Within PBE, Ti₅NbC₃N₃ [P3m1, #156] (-3% uniaxial strain along [1-100]) is found to have a lattice parameter a of 2.986 Å, a lattice parameter c of 15.13 Å, a crystal density of 5.729 g/cc, an average nearest-neighbor distance ⟨dNN⟩ of 2.117 Å, a d_min(Ti–first shell) of 2.098 Å and a longest Ti bond length in the first coordination shell of 2.168 Å.

Within PBE, a sheet of MoSeTe (+2% biaxial strain in its plane) is found to have a strain-induced change in total energy of 9.615 meV atom⁻¹ and an average in-plane stress (tensile positive) of 2.137 N/m.

Within r²SCAN, TaNb₂VC₂ [Cm, #8] is found to have a lattice parameter a of 11.04 Å, a b-axis length of 3.086 Å, a lattice parameter c of 5.288 Å, a crystal density of 9.202 g/cc, an average nearest-neighbor distance ⟨dNN⟩ of 2.120 Å and a lattice angle β of the conventional cell of 117.7 °.

Within PBE, InGaAlP₃ [Cm, #8] (Cm order with 57% unlike pairs) is found to have a ΔEf of -0.41 eV/atom.

Within MACE-MPA-0 (machine-learned potential), Fe₃Co₆GeSi₂ [P-3m1, #164] is found to have a B0 of 228 GPa.

Within PBEsol, Au₂PbSnTe₄ [I-4, #82] is found to have an average volume per atom of 35.1 Å³ per atom.

TiGeSi₂N₄O₂ [P1, #1] (+2% uniaxial strain along [010], other dimensions held) was studied in LDA (remark: doubtful), where its conduction-band effective mass equals 1.39 m_0.

ScYAl2O6 [P-3m1] was studied in optB88-vdW, where its computed lowest direct band-gap energy E_dir equals 4.215 eV.

ScTaNb₂Mn₂ [Imm2, #44] was studied in revPBE, where its computed bandgap equals 0.00 eV.

Within PBEsol, a sheet of In2TeSe is found to have a conduction-band effective mass of 0.41 m_0.

Within rev-vdW-DF2, AgCuSnBi [P3m1, #156] is found to have an average volume per atom of 23.4 Å³ per atom.

Ba₂ZrTiO₆ [Pmm2, #25] (+1% biaxial strain in the (010) plane, other dimensions held) was studied in RPBE, where its computed lowest direct band-gap energy E_dir equals 2.805 eV.

K2SrH2Br2 [P4/mmm] (on the lattice of K2CaH2Br2) was studied in r2SCAN+D3(BJ), where its average nearest-neighbor distance ⟨dNN⟩ equals 2.759 Å and its ⟨d⟩ from the Sr site to its 4 NNs equals 2.255 Å.

A sheet of Sb4S3Te3 was studied in HSEsol (remark: doubtful), where its IP equals 6.26 eV.

When InSb (F-43m) is measured, the shear modulus is 23 GPa (isotropic average). When InSb (zincblende, F-43m) is measured, the Young's modulus is 61.9 GPa (isotropic polycrystal average). wurtzite InSb [P63mc] was studied in PBE (remark: doubtful), where its polycrystalline shear modulus in the Voigt-Reuss-Hill approximation equals 17.94 GPa, its isotropic Young's modulus in the Voigt–Reuss–Hill (VRH) scheme equals 46.27 GPa, its single-crystal elastic constant C11 equals 61.99 GPa, its single-crystal elastic constant C12 equals 28.81 GPa, its single-crystal elastic constant C13 equals 18.28 GPa and its single-crystal elastic constant C33 equals 75.36 GPa.

Within r²SCAN, MnVFeO₄ [C2/c, #15] is found to have a maximum site-projected spin moment of 3.960 Bohr magnetons.